Simulation summary

According to PBE0-D3(BJ)/SMD//B3LYP-D4, the aqueous cleavage of the Si-O bond of Si(CH3)3-OSiH3 (a cluster model of a low-k organosilicate) by water (helped by H2SO4) (3 further explicit waters, etchant at 1 mol/L, its parts already together, associative path) (remark: this method missed its lab check) has a Gibbs energy barrier at 25 °C (largest rise from the reactants or any minimum reached first) of 95.3 kJ/mol and a log10 of the Eyring rate per bond in s⁻¹ (25 °C, 1 mol/L of preassociated etchant) of -3.9.

At the PBE0-D3(BJ)/SMD//B3LYP-D4 level, Si-Ge bond breaking by F⁻(aq) in SiGe modeled as a Si(GeH₃)F₂-GeH₃ cluster (3 further explicit waters, etchant at 1 mol/L, associative path) (remark: this method missed its lab check; ωB97M-V's barriers for Ge and SiGe are far above those from measured etch rates) shows a Gibbs energy barrier at 25 °C (largest rise from the reactants or any minimum reached first) of 47.6 kJ/mol and a log10 of the Eyring rate per bond in s⁻¹ (25 °C, 1 mol/L of etchant) of 4.4.

At the r2SCAN-D4/SMD//B3LYP-D4 level, the aqueous cleavage of the Si-Si bond of Si(SiH3)F2-SiH3 (a cluster model of silicon) by HF (3 further explicit waters, etchant at 1 mol/L, associative path) (remark: this method missed its lab check) shows a Gibbs energy barrier at 25 °C (largest rise from the reactants or any minimum reached first) of 65.5 kJ/mol and a log10 of the Eyring rate per bond in s⁻¹ (25 °C, 1 mol/L of etchant) of 1.3.

According to ωB97M-V/C-PCM//B3LYP-D4, the aqueous cleavage of the Si-Si bond of SiH2(OH)-SiH2PH2 (a cluster model of phosphorus-doped silicon) by HF (3 further explicit waters, etchant at 1 mol/L, associative path) (remark: this method missed its lab check) has a Gibbs energy barrier at 25 °C (largest rise from the reactants or any minimum reached first) of 90.8 kJ/mol and a log10 of the Eyring rate per bond in s⁻¹ (25 °C, 1 mol/L of etchant) of -3.1.

According to ωB97M-V/SMD//B3LYP-D4, aqueous-phase scission of the germanium–oxygen bond in Ge(OH)F₂-OGe(OH)₃ (a molecular model for GeO₂) by HCl (3 further explicit waters, etchant at 1 mol/L, its parts already together, associative path) (remark: this method missed its lab check) has a Gibbs energy barrier at 25 °C (largest rise from the reactants or any minimum reached first) of 25.6 kJ/mol and a log10 of the Eyring rate per bond in s⁻¹ (25 °C, 1 mol/L of preassociated etchant) of 8.3.

At the ωB97M-V/SMD//B3LYP-D4 level, the aqueous cleavage of the Si-N bond of Si(NH2)2F-N(SiH3)2 (a cluster model of silicon nitride) by water (3 further explicit waters, in pure water, associative path) (remark: this method missed its lab check; probably overstates the barrier, as another protonated group would leave first; ωB97M-V's Si-N barriers are far below those from measured etch rates) shows a Gibbs energy barrier at 25 °C (largest rise from the reactants or any minimum reached first) of 72.9 kJ/mol and a log10 of the Eyring rate per bond in s⁻¹ (25 °C, in pure water) of 0.0.

At the ωB97M-V/C-PCM//B3LYP-D4 level, aqueous Nb-O scission with the HF/H₃O⁺ pair as the etchant (NbO(OH)₂-ONbO(OH)₂ cluster for Nb₂O₅) (3 further explicit waters, etchant at 1 mol/L, its parts already together, an alternative to the lowest path found, a path on which the metal first binds the new group) (remark: this method missed its lab check; the metal has fewer neighbors than in many solids, so may react far more easily than its film; the metal may hold too few waters; ωB97M-V's barriers on metals are below measured ones; forms with a further bridge, which can be much lower, were left out) shows a Gibbs energy barrier at 25 °C (largest rise from the reactants or any minimum reached first) of 72.9 kJ/mol.

At the DLPNO-CCSD(T)/CBS//B3LYP-D4 plus ωB97M-V/SMD solvation level, the aqueous cleavage of the Si-F bond of SiH3-F by water (helped by HF) (3 further explicit waters, etchant at 1 mol/L, associative path) (remark: this method missed its lab check) shows a Gibbs energy barrier at 25 °C (largest rise from the reactants or any minimum reached first) of 75.3 kJ/mol and a log10 of the Eyring rate per bond in s⁻¹ (25 °C, 1 mol/L of etchant) of -0.4.

According to r2SCAN-D4/SMD//B3LYP-D4, the aqueous cleavage of the Sb-O bond of Sb(OH)2-OSb(OH)2 (a cluster model of the native oxide of a III-V compound of Sb) by HF with H3O⁺ (3 further explicit waters, etchant at 1 mol/L, its parts already together, an alternative to the lowest path found, associative path) (remark: this method missed its lab check; rough, as a constrained structure stands in for a saddle) has a Gibbs energy barrier at 25 °C (largest rise from the reactants or any minimum reached first) of 23.6 kJ/mol.

According to LC-ωPBE-D3(BJ)/SMD//B3LYP-D4, the aqueous cleavage of the Si-N bond of Si(NHSiH3)F2-NHSiH3 (a cluster model of silicon nitride) by OH⁻ (3 further explicit waters, etchant at 1 mol/L, associative path) (remark: this method missed its lab check; ωB97M-V's Si-N barriers are far below those from measured etch rates) has a Gibbs energy barrier at 25 °C (largest rise from the reactants or any minimum reached first) of 52.1 kJ/mol and a log10 of the Eyring rate per bond in s⁻¹ (25 °C, 1 mol/L of etchant) of 3.7.

At the ωB97M-V/C-PCM//B3LYP-D4 level, the aqueous cleavage of the Si-N bond of SiF3-NHSi(OH)3 (a cluster model of silicon nitride) by HF (3 further explicit waters, etchant at 1 mol/L, associative path) (remark: this method missed its lab check; ωB97M-V's Si-N barriers are far below those from measured etch rates) shows a Gibbs energy barrier at 25 °C (largest rise from the reactants or any minimum reached first) of 34.5 kJ/mol and a log10 of the Eyring rate per bond in s⁻¹ (25 °C, 1 mol/L of etchant) of 6.7.

At the ωB97M-V/C-PCM//B3LYP-D4 level, peracetic acid-mediated oxidation of the Si–H bond of Si(GeH₃)₂F-H (a molecular model of SiGe) in water (3 further explicit waters, etchant at 1 mol/L, multistep oxidation) (remark: this method missed its lab check) shows a Gibbs energy barrier at 25 °C (largest rise from the reactants or any minimum reached first) of 97.0 kJ/mol and a log10 of the Eyring rate per bond in s⁻¹ (25 °C, 1 mol/L of etchant) of -4.2.

At the LC-ωPBE-D3(BJ)/SMD//B3LYP-D4 level, the aqueous cleavage of the Si-O bond of Si(OH)-O at a bridgehead of the cage Si(OSiH2O)3SiH (a cluster model of SiO2) by HF2⁻ (3 further explicit waters, etchant at 1 mol/L, associative path) (remark: this method missed its lab check) shows a Gibbs energy barrier at 25 °C (largest rise from the reactants or any minimum reached first) of 52.4 kJ/mol and a log10 of the Eyring rate per bond in s⁻¹ (25 °C, 1 mol/L of etchant) of 3.6.

At the LC-ωPBE-D3(BJ)/SMD//B3LYP-D4 level, the aqueous cleavage of the B-O bond of [B(OH)F2-OSiH3]⁻ (a cluster model of borosilicate glass) by HF (3 further explicit waters, etchant at 1 mol/L, dissociative path) (remark: this method missed its lab check; rough, as its top isn't a saddle) shows a Gibbs energy barrier at 25 °C (largest rise from the reactants or any minimum reached first) of 79.7 kJ/mol and a log10 of the Eyring rate per bond in s⁻¹ (25 °C, 1 mol/L of etchant) of -1.2.

At the LC-ωPBE-D3(BJ)/SMD//B3LYP-D4 level, neutral hydrolysis of the Ge–N bond of Ge(OH)₃-NHGe(OH)₃ (a model cluster for the oxidized germanium nitride surface) in water (3 further explicit waters, in pure water, an alternative to the lowest path found, associative path) (remark: this method missed its lab check) shows a Gibbs energy barrier at 25 °C (largest rise from the reactants or any minimum reached first) of 62.6 kJ/mol.

At the r2SCAN-D4/SMD//B3LYP-D4 level, the aqueous cleavage of the Si-Br bond of Si(SiH3)3-Br (a cluster model of silicon after a halogen's etch) by HO2⁻ (keeping its O-O bond) (3 further explicit waters, etchant at 1 mol/L, an alternative to the lowest path found, associative path) (remark: this method missed its lab check; rough, as a constrained structure stands in for a saddle) shows a Gibbs energy barrier at 25 °C (largest rise from the reactants or any minimum reached first) of 32.9 kJ/mol.

According to r2SCAN-D4/SMD//B3LYP-D4, the aqueous cleavage of the Ti-N bond of Ti(OOH)(OH)2-NHTi(OH)3 (a cluster model of titanium nitride in peroxide) by H3PO4 (3 further explicit waters, etchant at 1 mol/L, a path on which the metal first binds the new group) (remark: this method missed its lab check; the metal has fewer neighbors than in many solids, so may react far more easily than its film; the metal may hold too few waters; ωB97M-V's barriers on metals are below measured ones; forms with a further bridge, which can be much lower, were left out) has a Gibbs energy barrier at 25 °C (largest rise from the reactants or any minimum reached first) of 42.9 kJ/mol and a log10 of the Eyring rate per bond in s⁻¹ (25 °C, 1 mol/L of etchant) of 5.3.

At the LC-ωPBE-D3(BJ)/SMD//B3LYP-D4 level, Si-Ge bond breaking by F⁻(aq) in SiGe modeled as a SiH(SiH₃)₂-GeH₃ cluster (3 further explicit waters, etchant at 1 mol/L, associative path) (remark: this method missed its lab check; ωB97M-V's barriers for Ge and SiGe are far above those from measured etch rates) shows a Gibbs energy barrier at 25 °C (largest rise from the reactants or any minimum reached first) of 120.8 kJ/mol and a log10 of the Eyring rate per bond in s⁻¹ (25 °C, 1 mol/L of etchant) of -8.4.

According to ωB97M-V/C-PCM//B3LYP-D4, the aqueous cleavage of the Si-Si bond of SiH(OSiH3)2-SiH3 (a cluster model of silicon's native oxide) by HF (3 further explicit waters, etchant at 1 mol/L, associative path) (remark: this method missed its lab check) has a Gibbs energy barrier at 25 °C (largest rise from the reactants or any minimum reached first) of 104.9 kJ/mol and a log10 of the Eyring rate per bond in s⁻¹ (25 °C, 1 mol/L of etchant) of -5.6.

According to PBE0-D3(BJ)/SMD//B3LYP-D4, the aqueous cleavage of the Si-Si bond of Si(AsH2)(SiH3)(OH)-SiH3 (a cluster model of silicon with arsenic) by OH⁻ (3 further explicit waters, etchant at 1 mol/L, associative path) (remark: this method missed its lab check) has a Gibbs energy barrier at 25 °C (largest rise from the reactants or any minimum reached first) of 61.3 kJ/mol and a log10 of the Eyring rate per bond in s⁻¹ (25 °C, 1 mol/L of etchant) of 2.1.

According to ωB97M-V/C-PCM//B3LYP-D4, the aqueous oxidation of the Si-C bond of Si(OSiH3)3-CH3 (a cluster model of a low-k organosilicate) by HO2⁻ (3 further explicit waters, etchant at 1 mol/L, multistep oxidation) (remark: this method missed its lab check; probably too high, as this functional overestimates saddles with a long O-O bond) has a Gibbs energy barrier at 25 °C (largest rise from the reactants or any minimum reached first) of 116.4 kJ/mol and a log10 of the Eyring rate per bond in s⁻¹ (25 °C, 1 mol/L of etchant) of -7.6.

According to ωB97M-V/C-PCM//B3LYP-D4, the aqueous cleavage of the Si-O bond of Si(CH3)(OH)2-OH (a cluster model of a low-k organosilicate) by HF with H3O⁺ (3 further explicit waters, etchant at 1 mol/L, its parts already together, associative path) (remark: this method missed its lab check) has a Gibbs energy barrier at 25 °C (largest rise from the reactants or any minimum reached first) of 68.6 kJ/mol and a log10 of the Eyring rate per bond in s⁻¹ (25 °C, 1 mol/L of preassociated etchant) of 0.8.

At the r2SCAN-D4/SMD//B3LYP-D4 level, the aqueous cleavage of the Al-O bond of Al(OH)2(H2O)-OSi(OH)3 (a cluster model of a silicate of Al) by water (3 further explicit waters, in pure water, hydrolysis) (remark: this method missed its lab check; the metal has fewer neighbors than in many solids, so may react far more easily than its film; the metal may hold too few waters; ωB97M-V's barriers on metals are below measured ones; forms with a further bridge, which can be much lower, were left out) shows a Gibbs energy barrier at 25 °C (largest rise from the reactants or any minimum reached first) of 40.5 kJ/mol and a log10 of the Eyring rate per bond in s⁻¹ (25 °C, in pure water) of 5.7.

At the ωB97M-V/SMD//B3LYP-D4 level, the aqueous cleavage of the Si-O bond of Si(OPO(OH)2)(OSiH3)2-OSiH3 (a cluster model of SiO2) by OH⁻ (3 further explicit waters, etchant at 1 mol/L, associative path) (remark: this method missed its lab check) shows a Gibbs energy barrier at 25 °C (largest rise from the reactants or any minimum reached first) of 44.3 kJ/mol and a log10 of the Eyring rate per bond in s⁻¹ (25 °C, 1 mol/L of etchant) of 5.0.

At the ωB97M-V/C-PCM//B3LYP-D4 level, the aqueous cleavage of the Si-Si bond of Si(SiH3)2F-SiH3 (a cluster model of silicon) by F⁻ (3 further explicit waters, etchant at 1 mol/L, associative path) (remark: this method missed its lab check) shows a Gibbs energy barrier at 25 °C (largest rise from the reactants or any minimum reached first) of 65.4 kJ/mol and a log10 of the Eyring rate per bond in s⁻¹ (25 °C, 1 mol/L of etchant) of 1.3.

According to ωB97M-V/SMD//B3LYP-D4, the aqueous cleavage of the Si-H bond of SiH(SiH3)2-H (a cluster model of silicon) by water (helped by F⁻) (3 further explicit waters, etchant at 1 mol/L, associative path) (remark: this method missed its lab check) has a Gibbs energy barrier at 25 °C (largest rise from the reactants or any minimum reached first) of 115.6 kJ/mol, a log10 of the Eyring rate per bond in s⁻¹ (25 °C, 1 mol/L of etchant) of -7.5 and a log10 of the second-order Eyring rate constant per bond in L mol⁻¹ s⁻¹ (25 °C, dilute limit) of -7.5.

At the LC-ωPBE-D3(BJ)/SMD//B3LYP-D4 level, the aqueous cleavage of the Si-H bond of Si(OSiH3)(SiH3)2-H (a cluster model of silicon's native oxide) by water (3 further explicit waters, in pure water, associative path) (remark: this method missed its lab check) shows a Gibbs energy barrier at 25 °C (largest rise from the reactants or any minimum reached first) of 93.9 kJ/mol and a log10 of the Eyring rate per bond in s⁻¹ (25 °C, in pure water) of -3.6.

At the ωB97M-V/SMD//B3LYP-D4 level, the NH₃-promoted aqueous-phase hydrolysis of the Si-O linkage in the Si(OSiH₃)₂(OH)-OSiH₃ cluster representing SiO₂ (3 further explicit waters, etchant at 1 mol/L, associative path) (remark: this method missed its lab check) shows a Gibbs energy barrier at 25 °C (largest rise from the reactants or any minimum reached first) of 58.6 kJ/mol, a log10 of the Eyring rate per bond in s⁻¹ (25 °C, 1 mol/L of etchant) of 2.5 and a log10 of the second-order Eyring rate constant per bond in L mol⁻¹ s⁻¹ (25 °C, dilute limit) of 2.5.

At the ωB97M-V/C-PCM//B3LYP-D4 level, aqueous Ti-O scission with OH⁻ as the etching species (Ti(OH)₂F-OTi(OH)₃ cluster for TiO₂) (3 further explicit waters, etchant at 1 mol/L, hydrolysis) (remark: this method missed its lab check; the metal has fewer neighbors than in many solids, so may react far more easily than its film; the metal may hold too few waters; ωB97M-V's barriers on metals are below measured ones; forms with a further bridge, which can be much lower, were left out) shows a Gibbs energy barrier at 25 °C (largest rise from the reactants or any minimum reached first) of 40.4 kJ/mol and a log10 of the Eyring rate per bond in s⁻¹ (25 °C, 1 mol/L of etchant) of 5.7.

At the r2SCAN-D4/SMD//B3LYP-D4 level, Si-Si bond cleavage in SiH₂(SiH₃)-SiH₃ (a cluster model of silicon) by HF in aqueous solution (no further explicit waters, etchant at 1 mol/L, direct path with no adduct) (remark: this method missed its lab check) shows a Gibbs energy barrier at 25 °C (largest rise from the reactants or any minimum reached first) of 174.6 kJ/mol and a log10 of the Eyring rate per bond in s⁻¹ (25 °C, 1 mol/L of etchant) of -17.8.

At the ωB97M-V/SMD//B3LYP-D4 level, the aqueous cleavage of the Si-Si bond of Si(SiH3)(CH3)(OH)-SiH3 (a cluster model of silicon with carbon) by HF (3 further explicit waters, etchant at 1 mol/L, associative path) (remark: this method missed its lab check) shows a Gibbs energy barrier at 25 °C (largest rise from the reactants or any minimum reached first) of 83.5 kJ/mol, a log10 of the Eyring rate per bond in s⁻¹ (25 °C, 1 mol/L of etchant) of -1.8 and a log10 of the second-order Eyring rate constant per bond in L mol⁻¹ s⁻¹ (25 °C, dilute limit) of -1.8.

At the r2SCAN-D4/SMD//B3LYP-D4 level, the aqueous cleavage of the Si-Si bond of SiH(SiH3)(OH)-SiH3 (a cluster model of silicon) by HF2⁻ (3 further explicit waters, etchant at 1 mol/L, an alternative to the lowest path found, associative path) (remark: this method missed its lab check) shows a Gibbs energy barrier at 25 °C (largest rise from the reactants or any minimum reached first) of 72.9 kJ/mol.